First-principles data

formula; symmetry; method; result
Ba₂Bi₃Pt; Fmmm, #69; r²SCAN+rVV10; "absorption of a small sphere in water (400 to 700 nm) 16 μm²/μm³; absorption of a small sphere in water (700 to 1350 nm) 6.9 μm²/μm³"
CoIn₂Mg; Cmcm, #63; r²SCAN; "mean Bader charge (Mg) 1.53 e; mean Bader charge (Co) -1.01 e; mean Bader charge (In) -0.26 e"